Calculated properties

low quartz (SiO₂), defect pair of a carbon substitutional on silicon and a germanium substitutional on silicon (C_Si–Ge_Si), net spin 1 μB at charge +1 and 0 μB at charge 0; HSE06 (remark: other motions may carry the capture; one vibration describes it poorly; from an extrapolated curve; such barriers missed their lab check, and real ones can be far lower); Marcus capture barrier (electron capture at charge +1): 2.01 eV
beta-Ga2O3 (space group C2/m), Hf on Ga's site next to a vacancy of Ga, on the Ga site with 4 O neighbours at a mean 1.84 Å and the Ga site with 4 O neighbours at a mean 1.84 Å, net spin 1 μB at charge -1 and 0 μB at charge -2, in a metastable form at charge -2; HSE06 (remark: it has rearranged away from the named sites; one charge is never the lowest (negative U); the carrier changes its orbital on the way; the host also self-traps holes; such barriers missed their lab check, and real ones can be far lower); Marcus capture barrier (hole capture at charge -2): 0.18 eV
wurtzite GaN (space group P6₃mc, hexagonal), defect pair of a silicon substitutional on gallium and a gallium vacancy defect (Si_Ga–Vac_Ga), net spin 1 μB at charge +1 and 2 μB at charge 0; HSE06 (remark: the spin is unsure; may be a broken-symmetry spin state; the carrier changes its orbital on the way; such barriers missed their lab check, and real ones can be far lower); Marcus capture barrier (hole capture at charge 0): 0.08 eV
zinc-blende SiGe (space group F-43m, cubic), defect pair of a carbon substitutional on silicon and a hydrogen interstitial defect (C_Si–Hᵢ), an ordered alloy, net spin 0 μB at charge +1 and 1 μB at charge 0; DD-r²SCAN (remark: the same atoms are lower as another defect; other motions may carry the capture; such barriers missed their lab check, and real ones can be far lower); Marcus capture barrier (electron capture at charge +1): 2.00 eV
beta-Si3N4 (space group P63/m), vacancy of N next to interstitial H, on the N site with 3 Si neighbours at a mean 1.73 Å, net spin 1 μB at charge +1 and 0 μB at charge 0, in a metastable form at charge 0; HSE06 (remark: one charge is never the lowest (negative U); such barriers missed their lab check, and real ones can be far lower); Marcus capture barrier (electron capture at charge +1): 1.12 eV; classical capture barrier from the configuration-coordinate curves (hole capture at charge 0): 0.05 eV; Marcus capture barrier (hole capture at charge 0): 0.02 eV
c-BN, Zn incorporated on the B sublattice, N↑ − N↓ equivalent to 1 μB at q = 0 and 0 μB at q = -1; HISS (remark: such barriers missed their lab check, and real ones can be far lower); Marcus capture barrier (hole capture at charge -1): 0.18 eV
4H-SiC, defect pair of a scandium substitutional on silicon and a carbon interstitial (Sc_Si–Cᵢ), on the quasi-cubic site of Si, net spin 0 μB at charge +1 and 1 μB at charge 0; HSE06 (remark: such barriers missed their lab check, and real ones can be far lower); Marcus capture barrier (electron capture at charge +1): 0.24 eV; Marcus capture barrier (hole capture at charge 0): 0.26 eV
Hf1 O4 Zr1 (space group Pc, monoclinic), rhodium substitutional on hafnium (Rh_Hf), net spin 1 μB at charge -4 and 0 μB at charge -5, in a metastable form at charge -5; r2SCAN (remark: it has rearranged away from the named sites; one charge is never the lowest (negative U); the host also self-traps holes; such barriers missed their lab check, and real ones can be far lower); Marcus capture barrier (hole capture at charge -5): 2.46 eV
rutile TiO2 (space group P42/mnm), Tc on Ti's site, net spin 2 μB at charge +1 and 3 μB at charge 0; HSE06 (remark: depends on the cell's size; the host also self-traps holes; such barriers missed their lab check, and real ones can be far lower); Marcus capture barrier (hole capture at charge 0): 0.07 eV
MgO (space group Fm-3m), B on Mg's site, net spin 1 μB at charge 0 and 0 μB at charge -1; HISS (remark: a lower electronic state was found; other motions may carry the capture; one vibration describes it poorly; such barriers missed their lab check, and real ones can be far lower); Marcus capture barrier (hole capture at charge -1): 1.91 eV
c-In₂O₃, defect pair of a molybdenum substitutional on indium and an indium vacancy defect (Mo_In–Vac_In), on the In site with 6 O neighbours at a mean 2.19 Å and the In site with 6 O neighbours at a mean 2.19 Å, net spin 0 μB at charge +2 and 1 μB at charge +1, in a metastable form at charge +1; r2SCAN (remark: one charge is never the lowest (negative U); the host also self-traps holes; from an extrapolated curve; such barriers missed their lab check, and real ones can be far lower); Marcus capture barrier (hole capture at charge +1): 0.13 eV
diamond cubic Si (space group Fd-3m), Bi on Si's site next to Te on Si's site, net spin 1 μB at charge +2 and 0 μB at charge +1; r2SCAN (remark: one charge is never the lowest (negative U); it has rearranged away from the named sites; the pair isn't bound at some charges; other motions may carry the capture; one charge would lose its carrier to a band; from an extrapolated curve; such barriers missed their lab check, and real ones can be far lower); Marcus capture barrier (electron capture at charge +2): 0.19 eV
diamond-cubic Ge (space group Fd-3m), Al on Ge's site next to Al on Ge's site, net spin 1 μB at charge -1 and 0 μB at charge -2; HSE06 (remark: the pair isn't bound at some charges; from an extrapolated curve; such barriers missed their lab check, and real ones can be far lower); Marcus capture barrier (electron capture at charge -1): 0.17 eV; classical capture barrier from the configuration-coordinate curves (hole capture at charge -2): 0.11 eV; Marcus capture barrier (hole capture at charge -2): 0.06 eV
zinc-blende AlAs (space group F-43m, cubic), arsenic vacancy defect (Vac_As), net spin 0 μB at charge +3 and 1 μB at charge +2; HISS (remark: one charge is never the lowest (negative U); other motions may carry the capture; such barriers missed their lab check, and real ones can be far lower); Marcus capture barrier (electron capture at charge +3): 0.67 eV
zinc-blende InP (space group F-43m), Cr on In's site, net spin 2 μB at charge +1 and 3 μB at charge 0; r2SCAN (remark: may be a broken-symmetry spin state; such barriers missed their lab check, and real ones can be far lower); Marcus capture barrier (electron capture at charge +1): 0.40 eV; classical capture barrier from the configuration-coordinate curves (hole capture at charge 0): 0.03 eV; Marcus capture barrier (hole capture at charge 0): 0.02 eV
Si2N2O (space group Cmc21), N on O's site, net spin 2 μB at charge +1 and 1 μB at charge 0, in a metastable form at charge 0; DD-r²SCAN (remark: the carrier changes its orbital on the way; such barriers missed their lab check, and real ones can be far lower); Marcus capture barrier (hole capture at charge 0): 0.00 eV